Calculated properties

According to DFT-r2SCAN, orthorhombic MnErGe (210) (Pnma, orthorhombic) (remark: on (210), next to Er and Mn) has an energy of NH3's fragments side by side in r2SCAN of -1.65 eV.